Simulation summary

1. cubic NbNiSn (F-43m, #216): r²SCAN total magnetic moment per atom 0.00 μB/atom
2. monoclinic ScTaO4 (scandium tantalate) (P2_1/c, #14): r2SCAN+rVV10 total magnetic moment per atom 0.00 μB/atom
3. ZrSn3O8 (Pmmm): r²SCAN total magnetic moment per atom 0.00 μB/atom
4. LiCu3HfTe4 (P-43m): r²SCAN total magnetic moment per atom 0.00 μB/atom
5. Li3Ti8B18 (P-6m2): r2SCAN+rVV10 total magnetic moment per atom 0.00 μB/atom
6. orthorhombic Ba4Pd2HfO8 (Cmmm, #65): HSE06 total magnetic moment per atom 0.00 μB/atom
7. orthorhombic Ba4Cu5Ag (Amm2, #38): PBEsol total magnetic moment per atom 0.00 μB/atom
8. orthorhombic K3Cu2Au11 (Immm, #71): r²SCAN total magnetic moment per atom 0.00 μB/atom
9. monoclinic Na3ScIr2Te6 (C2/m, #12): r2SCAN+rVV10 total magnetic moment per atom 0.00 μB/atom
10. monoclinic MgBeSnSiN4 (Pc, #7): r²SCAN total magnetic moment per atom 0.00 μB/atom
11. tetragonal Ni3Be2 (P4/mmm, #123): r²SCAN (remark: the magnetic order is undecided) total magnetic moment per atom 0.00 μB/atom
12. monoclinic NaAgAl2O4 (Pc, #7): r²SCAN total magnetic moment per atom 0.00 μB/atom
13. Rb3GdSc2O6 (I-42d): HSE06 (remark: the magnetic order is undecided) total magnetic moment per atom 0.58 μB/atom
14. monoclinic Sc5Te6Se2 (C2/m, #12): PBEsol total magnetic moment per atom 0.00 μB/atom
15. orthorhombic GeS (germanium monosulfide) (Pmmn, #59): r2SCAN+rVV10 total magnetic moment per atom 0.00 μB/atom
16. orthorhombic Cs2AgNbS4 (Fddd, #70): r2SCAN+rVV10 total magnetic moment per atom 0.00 μB/atom
17. CaSc4Al6O16 (C2/m): r²SCAN total magnetic moment per atom 0.00 μB/atom
18. ScWO4 (Cmmm): r2SCAN+U total magnetic moment per atom 0.00 μB/atom
19. VRe2C2 (P63/mmc): r²SCAN total magnetic moment per atom 0.00 μB/atom
20. tetragonal Mg3Ga6As8 (P-42m, #111): r²SCAN total magnetic moment per atom 0.00 μB/atom
21. L21 Cu2HfAl: r²SCAN total magnetic moment per atom 0.00 μB/atom
22. monoclinic CaBi2O4 (C2/m, #12): r2SCAN+U total magnetic moment per atom 0.00 μB/atom
23. PdO2 (Pnnm): r2SCAN+rVV10 total magnetic moment per atom 0.00 μB/atom
24. rhombohedral AgZrS2 (R-3m, #166): r²SCAN total magnetic moment per atom 0.00 μB/atom